Boltzmann equation in r2SCAN+rVV10, with Zn's mass set to 112.4 gives stannite Cu2ZnSiTe4 (space group I-42m) (temperature: 300, mass of: Zn, mass: 112.4) an orientation-averaged phonon thermal conductivity at room temperature from the Boltzmann transport equation using r²SCAN and a modified mass for one element of 7.86 W/(m·K), a r2SCAN Boltzmann-transport lattice thermal conductivity κl along the best-conducting direction at room temperature after mass substitution on one element of 8.20 W/(m·K), a r2SCAN BTE phonon thermal conductivity κph in the direction of poorest heat conduction at room temperature, with one element assigned a different mass of 7.19 W/(m·K), a κL,max/κL,min at room temperature (r²SCAN, BTE, mass of one element modified) of 1.14, a mean phonon thermal conductivity of the isotopically pure crystal at room temperature from the Boltzmann transport equation in r2SCAN, with the mass of one element altered of 8.09 W/(m·K) and a mean relative phonon linewidth at room temperature (BTE, r2SCAN, one element's mass changed) of 1.20 %. HSE06 hybrid DFT predicts that Gd2SiI2 (space group P-3m1, #164) has a computed electronic band gap of 0.5 eV.